Simulation summary

When SnGa₄SiO₁₀ in Amm2 is calculated with r2SCAN, the formation energy is -2.10 eV/atom.
When Al₄CuRh in P4/mmm is calculated with PBEsol, the volume is 16.3 Å³/atom.
We ran LDA on Bi2CuSn in Pm (on the lattice of In2CuSn) and found that its DOS near E_F (about ±0.2 eV) is 0.514 states/eV per atom.
We ran LDA on GaBNP in P3m1 (at 1 GPa) and found that its volume is 12.6 Å³/atom.